Calculated properties

ordered In₀.₆₂₅Ga₀.₃₇₅As [Pm, no. 6] by DFT-LDA (remark: doubtful: it includes the strain energy of another functional's geometry) → configurational energy relative to the ordered Pmm2 structure containing 38% unlike pairs 3.998 meV per atom